DFT results

formula & symmetry & case & functional & result \\
\hline
tetragonal CoHoC & P4₂/mmc, No. 131 & at p = 5 GPa & PBEsol & magnetic moment 1.42 Bohr magnetons per atom \\
Mg2Ir3Ga & R-3m & - & SevenNet-l3i5 (machine-learned potential) & incompressibility 178 GPa \\